PET-OMAD-S (machine-learned potential) predicts that Janus PtSSe in No. 156 (remark: doubtful: it includes the strain energy of another functional's geometry) has a formation energy of -0.41 eV/atom.

DFT-PBE predicts that a neutral Pt-on-Pd antisite defect in PdPtS$_{2}$Se$_{2}$ in No. 14 (24-atom supercell, referenced to the pure elements) (remark: doubtful: it includes the strain energy of another functional's geometry) has a formation energy of 0.03 eV.

DFT-PBEsol predicts that a sheet of Hf2S2TeSe has a work function of 4.91 eV.

DFT-PBEsol predicts that the (11$\bar{2}$0) surface plane of AlCV$_{2}$ MAX phase in No. 194 (thickness t = 4.3 Å) has a work function of 4.21 eV.